Compound; Symmetry; System; Theory; Remark; Formation energy referenced to Al substituting for Co [eV]
CoSi2; Fm-3m; Al on Si's site near Si on Co's site; r2SCAN; not checked against measurements; -0.54